Crystal & Space group & Theory & Formation enthalpy [eV per atom] \\
\hline
VNbZn$_2$La$_4$O$_{12}$ & No. 2 & r2SCAN & -3.10 \\